When CoNiGeSi [Pmc21] (uniaxial strain ε = -1.5% along [100]) is calculated with rev-vdW-DF2, the DOS within ~0.2 eV of EF is 0.348 states/eV per atom. When SnSeTe [P3m1] is calculated with optB88-vdW (remark: doubtful), the DOS within ~0.2 eV of EF is 0.467 states/eV per atom. We ran PBE+D3(BJ) on Na4Au2CSe [Amm2] (remark: doubtful) and found that its DOS within ~0.2 eV of EF is 0.051 states/eV per atom. We ran DFT (LDA) on Ni3Sn4 [C2/m] and found that its DOS within ~0.2 eV of EF is 0.391 states/eV per atom. When ordered CoSi0.5Ge0.5 [Pmc21] (+1.6% uniaxial deformation along [100], cell otherwise fixed) is calculated with DFT-PBE, the DOS within ~0.2 eV of EF is 0.716 states/eV per atom, the strain energy per atom is 1.720 meV atom⁻¹ and the uniaxial tensile stress (negative in compression) is 2.811 GPa. When FeCo2Pd [Pmmm] is calculated with DFT-PBE, the DOS within ~0.2 eV of EF is 0.953 states/eV per atom, the mean magnitude of the group velocity on the Fermi surface is 2.937 10⁵ m/s, the spin polarisation of the electronic states near the Fermi level is -68.07 % and the maximum site-projected spin moment is 2.617 Bohr magnetons. We ran DFT-PBEsol on SnHgSeTe [Pmm2] (+4.5% uniaxial deformation along [010], cell otherwise fixed) and found that its DOS within ~0.2 eV of EF is 0.236 states/eV per atom, its mean magnitude of the group velocity on the Fermi surface is 6.944 10⁵ m/s, its strain energy per atom is 16.01 meV atom⁻¹ and its uniaxial tensile stress (negative in compression) is 4.045 GPa. We ran PW91 on Sn5Si3 [P3m1] (-0.75% biaxial strain in the (0001) plane) and found that its DOS within ~0.2 eV of EF is 0.149 states/eV per atom, its strain energy per atom is 1.154 meV atom⁻¹ and its mean biaxial stress (tension positive) is -0.752 GPa. When KMnSe2 [C2/c] is calculated with DFT-PBEsol, the DOS within ~0.2 eV of EF is 0.551 states/eV per atom and the maximum site-projected spin moment is 2.814 Bohr magnetons. We ran DFT-PBE on ordered Mg0.5Cd0.5 [P3m1] (remark: doubtful: the k-mesh, or the interpolation on it, may be too coarse) and found that its DOS within ~0.2 eV of EF is 0.398 states/eV per atom. When tetratantalum hafnium pentacarbide (HfTa4C5) [C2/m] is calculated with MS2, the DOS within ~0.2 eV of EF is 0.259 states/eV per atom. When ReWS4 [P-6m2] is calculated with PBE+D3(BJ), the DOS within ~0.2 eV of EF is 0.591 states/eV per atom. When L10 NiCu [P4/mmm] is calculated with DFT (LDA) (remark: doubtful), the DOS within ~0.2 eV of EF is 1.134 states/eV per atom. When bismuth tetroxide (BiO2) [P42/mnm] (uniaxial strain ε = +3.6% along [001]) is calculated with DFT (r2SCAN), the DOS within ~0.2 eV of EF is 0.348 states/eV per atom, the strain energy per atom is 10.39 meV atom⁻¹ and the uniaxial tensile stress (negative in compression) is 6.189 GPa. We ran DFT (LDA) on Sb4As3I3 [C2/m] ((001) in-plane biaxial strain of +1%) and found that its DOS within ~0.2 eV of EF is 0.445 states/eV per atom, its strain energy per atom is 0.979 meV atom⁻¹ and its mean biaxial stress (tension positive) is 0.575 GPa. When CSi7 [P3m1] is calculated with DFT (r2SCAN), the DOS within ~0.2 eV of EF is 0.061 states/eV per atom. When Mn2Fe3 [Fmmm] (uniaxial strain ε = -1.2% along [010]) is calculated with DFT-PBEsol, the DOS within ~0.2 eV of EF is 1.315 states/eV per atom, the spin polarisation of the electronic states near the Fermi level is 45.74 %, the maximum site-projected spin moment is 2.205 Bohr magnetons, the strain energy per atom is 1.143 meV atom⁻¹ and the uniaxial tensile stress (negative in compression) is -2.941 GPa. When C15 LaNi2 [Fd-3m] ((001) in-plane biaxial strain of -3%) is calculated with WC, the DOS within ~0.2 eV of EF is 0.571 states/eV per atom. We ran DFT-PBE on NbTiV2Si4 [Pmmm] ((010) in-plane biaxial strain of -2%) and found that its DOS within ~0.2 eV of EF is 0.595 states/eV per atom. We ran rVV10 on ScBN2 [P-6m2] (on the lattice of AlBN2) (remark: doubtful) and found that its DOS within ~0.2 eV of EF is 0.154 states/eV per atom. When AlTiO3 [Pm-3m] (4 GPa) is calculated with SCAN, the DOS within ~0.2 eV of EF is 0.245 states/eV per atom. When PbTi2NbO6 [R32] is calculated with DFT-PBE, the DOS within ~0.2 eV of EF is 0.516 states/eV per atom, the spin polarisation of the electronic states near the Fermi level is 28.27 % and the maximum site-projected spin moment is 0.262 Bohr magnetons. When nickel monoaluminide (NiAl) [R-3m] (uniaxial strain ε = -1.6% along [1-100]) is calculated with DFT-PBEsol, the DOS within ~0.2 eV of EF is 0.396 states/eV per atom, the mean magnitude of the group velocity on the Fermi surface is 6.373 10⁵ m/s, the strain energy per atom is 1.402 meV atom⁻¹ and the uniaxial tensile stress (negative in compression) is -2.229 GPa. We ran DFT-PBE on MoWO5 [I4mm] (at 10 GPa) and found that its DOS within ~0.2 eV of EF is 0.398 states/eV per atom.